Calculated properties

orthorhombic B2NP [Cmm2, orthorhombic] by optB88-vdW => conduction-band effective mass 0.43 m₀
monoclinic GeSi3O8 [P2/m, monoclinic], +2% biaxial strain in the (001) plane, other dimensions held by DFT (PBE) => conduction-band effective mass 0.38 m₀
B4N3P [Cm], +1.2% shear strain between [010] and [100] by DFT (PBE) => conduction-band effective mass 0.45 m₀
CsLuTi2O6 [Amm2] by DFT (PBEsol) => conduction-band effective mass 1.82 m₀
Mo2S3Se [P21/m], +1% uniaxial strain along [010] by optB88-vdW (remark: doubtful) => conduction-band effective mass 0.83 m₀
orthorhombic lanthanum tantalate, at 6 GPa by DFT (PBEsol) => conduction-band effective mass 0.94 m₀
tetragonal Ca5OSe4 [I4/mmm, tetragonal] by DFT (PBEsol) => conduction-band effective mass 0.45 m₀
monoclinic GeSi5N8 [Pm, monoclinic], -2.4% biaxial strain in the (001) plane by DFT (PBE) (remark: doubtful) => conduction-band effective mass 0.79 m₀